ZnMgSi₂O₆ [R3, No. 146] / MACE-MPA-0+D3(BJ) (machine-learned potential) / lowest ω_opt(Γ) (< 0 if imaginary): 150.6 1/cm
RbK₃O₂ [Pn3̄m, No. 224], at 4 GPa / WC / theoretical VBM–CBM gap: 1.95 eV
Ti₂NbHfSi₄ [Pmmm, No. 47] / DFT-PBEsol / maximum distance from Hf to its first-shell neighbors: 2.912 angstrom
Cu₉TiPt₂ [P4/mmm, No. 123] / MACE-MPA-0 (machine-learned potential) / lowest ω_opt(Γ) (< 0 if imaginary): 69.37 1/cm
CsKTe [F-43m] / LDA+SOC / hole effective mass (harmonic mean over directions): 1.945 m₀
Cd₆S₃Se₂Te [Cm, No. 8], -1.5% uniaxial strain along [001], other dimensions held / DFT-PBEsol / theoretical direct band gap: 0.490 eV
AlInCu₂O₄ [P3̄m1, No. 164] / DFT (LDA) / theoretical VBM–CBM gap: 0.64 eV
MgCdHg3S5 [Imm2] / PET-OMat-S (machine-learned potential) / lowest ω_opt(Γ) (< 0 if imaginary): 25.76 1/cm
TiHfSr₂O₆ [P4/mmm, No. 123], -1.5% biaxial strain in the (100) plane / DFT-PBEsol / hole effective mass (harmonic mean over directions): 1.204 m₀ / E_strain: 6.961 meV/atom / mean biaxial stress (tension positive): -5.706 GPa
Hf₄CN₃ [Cmmm, No. 65], +1.5% uniaxial strain along [100] / DFT-PBEsol / mean atomic volume: 11.6 Å³ per atom
PdPtCo₂Si₂ [P4̄m2, No. 115], +4.5% uniaxial strain along [001] / DFT-PBE / mean atomic volume: 14.2 Å³ per atom
NbHf₃O₈ [P4̄m2, No. 115] / r2SCAN+rVV10 / mean atomic volume: 10.8 Å³ per atom
PdNi₂TaTi₂Ge₃ [Amm2, No. 38], -0.75% biaxial strain in the (001) plane / DFT-PBEsol / lattice constant a: 3.681 angstrom / length of lattice vector b: 10.65 angstrom / c: 6.470 angstrom / mass per unit volume: 9.406 g cm⁻³ / avg. NN distance rNN: 2.445 angstrom / shortest center-to-vertex distance in the Ta coordination polyhedron: 2.587 angstrom
In₂Fe₉La [P4/mbm, No. 127] / DFT-PBE / lattice constant a: 8.475 angstrom / c: 5.062 angstrom
cubic dirubidium hexafluoromanganate, -1.6% biaxial strain in the (111) plane / HSEsol / largest on-site spin moment: 2.893 μ_B
Ca₂BaSb₂ [Cmc2₁, No. 36] / DFT-PBEsol (remark: doubtful: the gap is so narrow that the bands may be crossed or inverted) / theoretical direct band gap: 0.436 eV